Computed values

SiH<sub>3</sub>Cl(ads) → SiH<sub>2</sub>Cl(ads) + H(ads) over EtCp-precovered (1.9 per nm²) Ni/Si-terminated NiSi(111), cell cross-section 1.54 nm^2 by harmonic transition-state theory on r2SCAN+rVV10//rev-vdW-DF2 (remark: the same calculation in rev-vdW-DF2 missed its lab check on clean surfaces' barriers; an adsorbed state may be short-lived; no saddle, as the path falls straight to the products) => log10 of the forward rate constant in s⁻¹ (200 °C) 10.7, log10 of the forward rate constant in s⁻¹ (300 °C) 11.0, log10 of the forward rate constant in s⁻¹ (400 °C) 11.2
cleavage of Al(CH<sub>3</sub>)<sub>3</sub>F* into Al(CH<sub>3</sub>)<sub>3</sub>* + F* on a D0₂₃ ZrAl<sub>3</sub>(110) slab terminated by Al by harmonic transition-state theory on r2SCAN+rVV10//rev-vdW-DF2 (remark: the same calculation in rev-vdW-DF2 missed its lab check on barriers) => log10 of the forward rate constant in s⁻¹ (200 °C) 0.7, log10 of the forward rate constant in s⁻¹ (300 °C) 2.7, log10 of the forward rate constant in s⁻¹ (400 °C) 4.2, log10 of the backward rate constant in s⁻¹ (300 °C, per site at unit coverages) 0.6
dissociation of adsorbed Mo(PF<sub>3</sub>)<sub>4</sub> into adsorbed Mo(PF<sub>3</sub>)<sub>3</sub> and PF<sub>3</sub> on the (110) surface of tetragonal MoSi<sub>2</sub>, Mo/Si-terminated by harmonic transition-state theory on rev-vdW-DF2 (remark: this method missed its lab check on barriers; an earlier saddle may be higher; no saddle was found on the path) => log10 of the forward rate constant in s⁻¹ (200 °C) 10.5, log10 of the forward rate constant in s⁻¹ (300 °C) 11.2, log10 of the forward rate constant in s⁻¹ (400 °C) 11.6
MoO<sub>2</sub>Br<sub>2</sub>* → MoO<sub>2</sub>Br* + Br* on Mo(321) with 6.3 × 10¹⁴ Br atoms/cm² present beforehand, cell cross-section 1.11 nm^2 by harmonic transition-state theory on RPBE//rev-vdW-DF2 (remark: the layer rearranges into a higher form than its reference, and a lower one may exist; the saddle has no imaginary mode on a rigid slab; may be too fast, as any rise to the separated fragments isn't counted) => log10 of the forward rate constant in s⁻¹ (200 °C) 8.1, log10 of the forward rate constant in s⁻¹ (300 °C) 8.8, log10 of the forward rate constant in s⁻¹ (400 °C) 9.4
the reaction Al(hfac)(CH3)2* → Al(hfac)(CH3)* + CH3* on Rh(111), hfac: hexafluoroacetylacetonate by harmonic transition-state theory on optB88-vdW//rev-vdW-DF2 (remark: the same calculation in rev-vdW-DF2 missed its lab check on barriers; a bond is so stretched that an adsorbate may be little more than its pieces) => log10 of the forward rate constant in s⁻¹ (200 °C) 11.9, log10 of the forward rate constant in s⁻¹ (300 °C) 12.1, log10 of the forward rate constant in s⁻¹ (400 °C) 12.3
AlClI<sub>2</sub>* → AlClI* + I*, Al/Cu-terminated η2-CuAl(001), axes b < c < a by harmonic transition-state theory on rev-vdW-DF2 (remark: this method missed its lab check on barriers) => log10 of the forward rate constant in s⁻¹ (200 °C) 8.9, log10 of the forward rate constant in s⁻¹ (300 °C) 9.5, log10 of the forward rate constant in s⁻¹ (400 °C) 10.0, log10 of the backward rate constant in s⁻¹ (300 °C, per site at unit coverages) 9.4, log10 of the reaction probability per collision from the gas (300 °C) 0.0
reaction Ru(cymene)(tmm)* → Ru(cyclo[C(CH(CH3)2)CHCHC(CH2)CHCH])(tmm)* + H* on Ru(0001) precovered with 7.5 NH per nm², 1.59 nm² cell, cymene: p-cymene, tmm: trimethylenemethane by harmonic transition-state theory on optB88-vdW//rev-vdW-DF2 (remark: the same calculation in rev-vdW-DF2 missed its lab check on clean surfaces' barriers; the layer has a lower arrangement that the search missed; may be too fast, as any rise to the separated fragments isn't counted) => log10 of the forward rate constant in s⁻¹ (200 °C) 2.8, log10 of the forward rate constant in s⁻¹ (300 °C) 4.4, log10 of the forward rate constant in s⁻¹ (400 °C) 5.6
reaction Hf(N(CH3)2)3(NH3)* → Hf(HN(CH3)2)(N(CH3)2)2(NH2)* on Hf/N-terminated HfN(100) by harmonic transition-state theory on optB88-vdW//rev-vdW-DF2 (remark: the same calculation in rev-vdW-DF2 missed its lab check on barriers) => log10 of the forward rate constant in s⁻¹ (200 °C) 5.3, log10 of the forward rate constant in s⁻¹ (300 °C) 6.8, log10 of the forward rate constant in s⁻¹ (400 °C) 7.8, log10 of the backward rate constant in s⁻¹ (300 °C) 1.6